DFT results

According to r2SCAN meta-GGA, the Mössbauer signal from 189Os nuclei in monoclinic Rb<sub>2</sub>OsO<sub>2</sub>F<sub>4</sub> in C2/m has an Os isomer shift relative to a ¹⁸⁹Ir source of -0.22 mm/s, an Os quadrupole coupling constant of -35.29 mm/s, a zz component of the Os electric-field-gradient tensor in its principal axis system of -49.5 ×10²¹ V/m² and an Os quadrupolar asymmetry parameter η<sub>Q</sub> of 0.04.

At the r²SCAN with spin–orbit coupling level, monoclinic Fe<sub>2</sub>Pd<sub>8</sub>Ge in C2/m shows a Fe orbital magnetic moment (spin quantization axis along b) of 0.055 Bohr magnetons and an iron orbital moment m<sub>orb</sub> for the [0.19 0 1] spin direction of 0.061 Bohr magnetons.

According to r²SCAN with spin–orbit coupling, monoclinic LaMnC<sub>2</sub> in Cc has a m<sub>orb</sub>(La) for M ∥ [2 0 −1] of -0.009 Bohr magnetons, a m<sub>orb</sub>(Mn) for M ∥ [2 0 −1] of 0.009 Bohr magnetons, a lanthanum orbital moment m<sub>orb</sub> for the [1 0 0.95] spin direction of -0.006 Bohr magnetons and a manganese orbital moment m<sub>orb</sub> for the [1 0 0.95] spin direction of 0.008 Bohr magnetons.

According to r²SCAN with HSE06 band edges, the Al<sub>Zn</sub> defect in hexagonal RbZnBe<sub>3</sub>F<sub>9</sub> in P-6c2 (growth conditions giving the lowest defect formation energy) (remark: further charges may be stable) has a midgap formation energy of -0.69 eV.

At the r2SCAN meta-GGA level, trigonal BaIrSbO<sub>6</sub> in P312 shows an unsigned quadrupole coupling constant (QCC) of Ir of 693 MHz and a highest NQR transition frequency for Ir of 347 MHz.

At the r²SCAN with spin–orbit coupling level, free carriers (electrons) in margarite (CaAl<sub>4</sub>Si<sub>2</sub>O<sub>10</sub>(OH)<sub>2</sub>) shows a thermopower at 300 K for a doping level of 1e+18 cm⁻³ of -388 μV K⁻¹, a thermopower at 300 K for a doping level of 1e+19 cm⁻³ of -199 μV K⁻¹ and a thermopower at 300 K for a doping level of 1e+20 cm⁻³ of -60 μV K⁻¹.

At the r²SCAN with spin–orbit coupling level, tetragonal ScCoNi<sub>2</sub>C in P4/mmm shows a Sc orbital moment for magnetization along the c axis of -0.008 Bohr magnetons and a Co orbital magnetic moment (spin quantization axis along a) of 0.025 Bohr magnetons.

According to r2SCAN meta-GGA, monoclinic Ag<sub>2</sub>Al<sub>2</sub>TeS<sub>3</sub> in C2 has an rms vibrational amplitude of silver along a single axis at T = 0 K of 0.055 angstrom, an rms vibrational amplitude of aluminum along a single axis at T = 0 K of 0.053 angstrom, an rms vibrational amplitude of tellurium along a single axis at T = 0 K of 0.041 angstrom and an rms vibrational amplitude of sulfur along a single axis at T = 0 K of 0.054 angstrom.

At the r²SCAN+rVV10 level, triclinic Y<sub>10</sub>Os<sub>2</sub>Br<sub>15</sub> in P-1 shows an average Bader volume per Y atom of 16.2 Å3, an average Bader volume per Os atom of 37.3 Å3 and an average Bader volume per Br atom of 38.1 Å3.

At the r2SCAN meta-GGA level, orthorhombic Sc<sub>2</sub>ZrNiIr<sub>2</sub>Al<sub>3</sub> in Amm2 shows a zz component of the Ir electric-field-gradient tensor in its principal axis system of 32.2 ×10²¹ V/m², an Ir quadrupolar asymmetry parameter η<sub>Q</sub> of 0.30, an unsigned quadrupole coupling constant (QCC) of Ir of 635 MHz and a highest NQR transition frequency for Ir of 322 MHz.

At the r²SCAN with HSE06 band edges level, the Cl<sub>O</sub> defect in scheelite-type DyNbO<sub>4</sub> (growth conditions giving the lowest defect formation energy) shows a midgap formation energy of 0.99 eV.

At the r2SCAN meta-GGA level, orthorhombic La<sub>2</sub>Rh<sub>3</sub>Ir<sub>2</sub>B<sub>4</sub> in Fmmm shows an unsigned quadrupole coupling constant (QCC) of Ir of 366 MHz and a highest NQR transition frequency for Ir of 184 MHz.

According to r2SCAN meta-GGA, the 197Au Mössbauer spectrum of Sr2Pd4AuSn3 in P-4m2 has an Au quadrupole splitting of 0.86 mm/s, a zz component of the Au electric-field-gradient tensor in its principal axis system of 8.12 ×10²¹ V/m² and an Au quadrupolar asymmetry parameter η<sub>Q</sub> of 0.00.

At the r2SCAN meta-GGA level, the Mössbauer signal from 193Ir nuclei in tetragonal VIr<sub>2</sub>Pt in P4/mmm shows an Ir quadrupole splitting of 0.80 mm/s, a zz component of the Ir electric-field-gradient tensor in its principal axis system of 5.11 ×10²¹ V/m² and an Ir quadrupolar asymmetry parameter η<sub>Q</sub> of 0.31.

According to r2SCAN meta-GGA, orthorhombic Mn<sub>2</sub>GeSe<sub>4</sub> in Pnma has a Curie–Weiss temperature of -293 K.

At the r2SCAN meta-GGA level, MgRhPt3 in Cmcm shows a zz component of the Rh electric-field-gradient tensor in its principal axis system of -1.35 ×10²¹ V/m² and a Rh quadrupolar asymmetry parameter η<sub>Q</sub> of 0.18.

According to r²SCAN with HSE06 band edges, the Si<sub>V</sub> defect in orthorhombic Ca<sub>2</sub>VO<sub>4</sub>Cl in Pbcm (growth conditions giving the lowest defect formation energy) (remark: further charges may be stable) has an E<sub>form</sub> at the VBM (q = 0) of 0.94 eV and an E<sub>form</sub> at the VBM (q = -1) of 2.55 eV.

According to r²SCAN with HSE06 band edges, Fe on Ca's site in SrCa3O4 in Pm-3m has a zero-phonon line for hole capture in charge state 0 of 2.57 eV, a structural relaxation energy after a defect of charge 0 captures a hole of 1.33 eV, a mean phonon energy of the q → q + 1 hole-capture transition with q = 0 of 43 meV, a lower bound on the HR factor for hole capture at charge 0 of 31.1, a classical activation energy for non-radiative capture of a hole by the defect with charge 0 of 0.29 eV and a peak emission energy E<sub>em</sub> for hole capture at charge 0 (if radiative) of 1.24 eV.

At the r²SCAN with spin–orbit coupling level, trigonal TiCr<sub>3</sub>Al<sub>2</sub>C<sub>2</sub> in P3m1 shows a magnetic anisotropy constant K of 0.19 MJ/m³ and a magnetocrystalline energy of 0.037 meV per magnetic atom.

According to r2SCAN meta-GGA, La5Au in Cm has a zz component of the Au electric-field-gradient tensor in its principal axis system of 15.0 ×10²¹ V/m², an Au quadrupolar asymmetry parameter η<sub>Q</sub> of 0.79, an unsigned quadrupole coupling constant (QCC) of Au of 198 MHz and a highest NQR transition frequency for Au of 109 MHz.

According to r2SCAN meta-GGA, the Mössbauer signal from 193Ir nuclei in tetragonal SrIr<sub>4</sub>In<sub>6</sub> in I-42m has an Ir quadrupole splitting of 3.05 mm/s, a zz component of the Ir electric-field-gradient tensor in its principal axis system of 19.7 ×10²¹ V/m² and an Ir quadrupolar asymmetry parameter η<sub>Q</sub> of 0.14.

At the r2SCAN meta-GGA level, hexagonal Ca<sub>6</sub>GaN<sub>5</sub> in P6<sub>3</sub>/mcm shows an α<sub>h</sub> of 3.44, a polaron binding energy for holes of 202 meV and a polaron effective mass m<sub>p</sub>* (holes) of 8.8 m0.

At the r2SCAN meta-GGA level, monoclinic Zr<sub>3</sub>CoIr in C2/m shows a mean spins by Hirshfeld partitioning (Co) of 0.49 μB.

At the r2SCAN meta-GGA level, the 193Ir Mössbauer spectrum of Ba8IrIn2 in C2/m shows an Ir quadrupole splitting of -2.95 mm/s, a zz component of the Ir electric-field-gradient tensor in its principal axis system of -18.7 ×10²¹ V/m² and an Ir quadrupolar asymmetry parameter η<sub>Q</sub> of 0.36.